Computed values

PET-OMat-S (machine-learned potential) predicts that Ni₂MnMgC in P4/mmm, no. 123 (remark: not the ground state) has a bulk modulus of 155 GPa.
DFT-PBEsol gives Sc₃S₂ in R3̄m, no. 166 a bulk modulus of 89 GPa.
DFT-PBEsol gives Sc₃La₂P₄As in Imm2, no. 44 a bulk modulus of 86 GPa.
DFT-PBEsol gives Zn₃Hg₃Se₄Te₂ in Cm, no. 8 a bulk modulus of 52 GPa.
MACE-MPA-0 (machine-learned potential) gives SnMgCuAgTe₄ in I4̄, no. 82 a bulk modulus of 38 GPa.
MACE-MPA-0 (machine-learned potential) predicts that ZnTiZr in P4/nmm, no. 129 has a bulk modulus of 92 GPa.
DFT-PBEsol predicts that Sr₂Sb₂O₅ in C2/m, no. 12 has a bulk modulus of 46 GPa.
DFT-PBEsol predicts that AlIn₅As₆ in P4̄m2, no. 115 has a bulk modulus of 58 GPa.
DFT-PBEsol gives GaCuLu in P6₃/mmc, no. 194 a bulk modulus of 97 GPa.
DFT-PBEsol predicts that ordered Sr₀.₂₅Ca₀.₇₅O in P4̄3m, no. 215 has a bulk modulus of 77 GPa.
PET-MAD-S 1.6 (machine-learned potential) predicts that WSi₅C₆ in P3m1, no. 156 has a bulk modulus of 217 GPa.
PET-OMAD-S (machine-learned potential) predicts that ordered Mg₁.₅Zn₀.₅Au in P4/mmm, no. 123 has a bulk modulus of 73 GPa.